DFT results

rhombohedral Sn2TiSe6 (space group R-3) | r2SCAN+D3(BJ) | minimum optical phonon frequency ω_min at the Γ point (imaginary modes negative) -56.31 cm⁻¹
cubic MnFe2Sn (space group Fm-3m) | PBEsol+DMFT (remark: not the ground state) | largest long-lived d-shell local moment in the paramagnetic state 2.998 Bohr magnetons | instantaneous d-shell moment (maximum over sites) 3.271 Bohr magnetons
Cu2HfBr6 (space group R-3) | DFT-PBEsol | volume per atom 26 Å³ per atom
tetragonal LaGa2Sb (space group P4/mmm) | DFT-HSE06 | compression modulus 59 GPa
tetragonal La2BiO2 (space group I4/mmm), +3.38% shear strain between [001] and [100] | HSE12s | calculated band-gap energy 0.0 eV
tetragonal Mg3Zn3S4Se2 (space group P4mm) | GW (G0W0 from HSE06) | calculated band-gap energy 1.7 eV
HfRhNiCu (space group Pmmm) | HSEsol | D(E) averaged from about 0.2 eV below to about 0.2 eV above E_F 0.229 states/eV per atom | average Fermi velocity 3.450 10⁵ m/s
hexagonal Hf4AuGeN2 (space group P-6m2) | DFT-PBEsol | c33 323.2 GPa | c44 102.8 GPa | ν (Hill average) 0.293 | polycrystalline longitudinal sound velocity 4.728 km/s | polycrystalline shear wave velocity 2.559 km/s | Debye temperature from elastic constants 343.2 K
LaPdSb (space group F-43m) | DFT-HSE06 | volume per atom 26 Å³ per atom
tetragonal NbIr2 (space group I4/mmm) | DFT-r2SCAN | volume per atom 16 Å³ per atom
tetragonal CsRbLi2Se2 (space group P4mm) | r2SCAN+D3(BJ)-ATM | conduction-band effective mass 0.29 mₑ
Cs2GeCl5I (space group I4mm) | DD-r2SCANH | calculated band-gap energy 3.6 eV
tetragonal CdAgCu (space group I4mm) | PET-OMAD-S (machine-learned potential) (remark: doubtful: it relaxed to a cell whose proportions differ from the given one's by over 8%) | volume per atom 16 Å³ per atom
tetragonal TaAl2 (space group P4/mmm) | r2SCAN-L | D(E) averaged from about 0.4 eV below to about 0.4 eV above E_F 0.598 states/eV per atom
tetragonal MoRuRhSi (space group I4/mmm) | DFT-PBEsol | D(E) averaged from about 0.4 eV below to about 0.4 eV above E_F 0.425 states/eV per atom | Voigt–Reuss–Hill shear modulus 157.1 GPa | E_VRH 399.0 GPa | max. Γ phonon freq. (computed cell) 384.6 cm⁻¹ | ν (Hill average) 0.270 | polycrystalline longitudinal sound velocity 6.976 km/s
monoclinic MgCd2SeTe2 (space group C2) | DFT-r2SCAN | volume per atom 29 Å³ per atom